Computed values

Compound	Space group	System	Functional	Remark	net spin moment [Bohr magnetons per atom]
TiVO4	I41md	-	TM	-	0.17
Ru4FeGa5	P4/mmm	(101) surface, 11.7 Å film	DFT-PBEsol	-	0.14
IrCo5	No. 8	-	DFT-r2SCAN	-	1.53
Sc2Mn3Cd4	No. 69	-	DFT-PBEsol	doubtful: it relaxed to a cell whose proportions differ from the given one's by over 8%	0.24
FeIr2Rh	No. 139	-	HSE03	-	0.96
ZrMnPt2	No. 139	(100) facet, 10.0 Å thick film	DFT (LDA)	-	0.96
HfZrRuCo	No. 216	(110) facet, 6.7 Å thick film	DFT-PBEsol	-	0.02
Rh3Ni	No. 221	(111) facet, 10.7 Å thick film	v2-sregTM	-	0.66
ScFe4P2	No. 136	-	DFT-PBEsol	-	0.35
PtNi8	No. 139	(101) facet, 12.8 Å thick film	DFT-PBEsol	-	0.64
K2NiO2	No. 139	(110) facet, 11.1 Å thick film	PBEsol+U	-	0.40
Ir2CoZn	No. 99	-	DFT-r2SCAN	-	0.40
SrMoF6	No. 225	(110) facet, 9.2 Å thick film	DFT-r2SCAN	-	0.25
CoAl (cobalt aluminide)	No. 198	(001) facet, 9.1 Å thick film	DFT (LDA)	-	0.19
PrCoGe	No. 129	-	DFT-HSE06	-	0.82
RuCrO4	No. 65	(100) facet, 12.6 Å thick film	r2SCAN+rVV10	doubtful	0.34